DFT results

Q: What does DD-r2SCANH with spin-orbit coupling give for orthorhombic ThBrF₃ (#62)?
A: The DD-r2SCANH minimum direct gap minus fundamental gap is 0.00 eV.

Task: estimate the DD-r2SCANH with spin-orbit coupling result for hexagonal TlMgP₃O₉ (#188).
Answer: DD-r2SCANH minimum direct gap minus fundamental gap 0.18 eV